Simulation summary

Q: What does DFT-PBEsol give for Ag3O2 (space group R-3m, no. 166)?
A: The bulk modulus is 45 GPa.

Task: estimate the DFT-HSE06 result for PdAuGa2 (space group P4/mmm, no. 123).
Answer: bulk modulus 125 GPa

Q: What does DFT-r2SCAN give for ZrIrCo4 (space group F-43m, no. 216)?
A: The bulk modulus is 216 GPa.

Q: What does DFT (LDA) give for SrB2O3F2 (space group P31m, no. 157)?
A: The bulk modulus is 111 GPa.

In experiments on HgS (cinnabar, P3121), the bulk modulus is 19.4 GPa (diamond-anvil powder XRD).
Task: estimate the Stillinger-Weber (force field) result for wurtzite mercury sulfide (space group P63mc, no. 186).
Answer: bulk modulus 69 GPa

Task: estimate the DFT-PBEsol result for TiCoNi2 (space group P4/mmm, no. 123).
Answer: bulk modulus 218 GPa

Task: estimate the DFT-r2SCAN result for AgAlS2 (silver aluminum sulfide) (space group P42/m, no. 84).
Answer: bulk modulus 10 GPa

Q: What does rVV10 give for VW3Se7Te (space group P3m1, no. 156)?
A: The bulk modulus is 48 GPa.